DFT results

crystal; symmetry; case; theory; remark; result
Cd₂HgTe₂Se; Cmc2₁, orthorhombic; T = 300 K; r2SCAN+rVV10; -; "κ_L along a 0.76 W/m·K; κ_L along b 0.71 W/m·K; lattice thermal conductivity along the c axis 0.84 W/m·K"
AlSbSe₄; C2/m, monoclinic; T = 600 K; r2SCAN+rVV10; "metallic, and in good metals electrons carry most of the heat; the lattice part leaves out scattering by electrons, so may be too high"; "single-grain lattice thermal conductivity κ_l (a axis, 100 nm grain) 0.44 W/m·K; lattice thermal conductivity κ_L of an individual 100 nm crystallite along the b axis 3.7 W/m·K; c-axis κ_ph within one 100 nm crystallite 3.0 W/m·K"
Mn₃YBa₄O₁₂; R-3m, rhombohedral; -; r2SCAN+U; -; "average phonon frequency 303 1/cm; Debye characteristic temperature from the first moment of the phonon spectrum 582 K; width of the widest forbidden frequency range between phonon bands 104 1/cm; zero-point energy 56.4 meV/atom; gravimetric heat capacity at constant volume (298 K) 0.407 J/(g K)"
AlNaF₄; Cmcm, orthorhombic; hole carriers; r2SCAN + SOC; -; "900 K Seebeck coefficient when doped to 1e+18 carriers per cubic centimeter 847 μV/K; 900 K Seebeck coefficient when doped to 1e+19 carriers per cubic centimeter 649 μV/K; 900 K Seebeck coefficient when doped to 1e+20 carriers per cubic centimeter 450 μV/K; 900 K Seebeck coefficient when doped to 1e+21 carriers per cubic centimeter 252 μV/K"